Computed values

crystal & space group & case & method & result \\
\hline
CoCuAl₂ & P4/mmm & - & EAM (force field) & C11 135.5 GPa; C12 12.23 GPa; C13 79.58 GPa; C33 100.2 GPa; C44 62.50 GPa \\
MnCoIn & F4̄3m & - & MACE-MPA-0 (machine-learned potential) & C11 47.75 GPa; C12 93.86 GPa; C44 -48.41 GPa \\
CuAl₂ & I4/mmm & - & MACE-MPA-0 (machine-learned potential) & C11 122.9 GPa; C12 87.70 GPa; C13 66.48 GPa; C33 143.7 GPa; C44 -2.63 GPa \\
CdSnO₂ & I4mm & on the lattice of CuSnO2 & LDA & C11 146.0 GPa; C12 222.3 GPa; C13 198.7 GPa; C33 289.6 GPa; C44 -21.41 GPa \\